Calculated properties

DFT-r2SCAN gives Cs2RbRh3F12 (R-3m) an electron effective mass for density of states calculations of 12 m_0, a CB effective density of states at 300 K of 9.9e+20 per cm³, an energy of the next conduction band above the lowest one of 0.00 eV, an effective mass (holes) of 10 m_0, a m_dh* of 14 m_0 and a 300 K effective density of valence-band states N_V of 1.3e+21 per cm³. r²SCAN+U+rVV10 gives RbTlWBr6 (P-31c) an average Bader volume per Rb atom of 29.3 Å^3, an average Bader volume per Tl atom of 34.4 Å^3, an average Bader volume per W atom of 14.5 Å^3 and an average Bader volume per Br atom of 39.6 Å^3.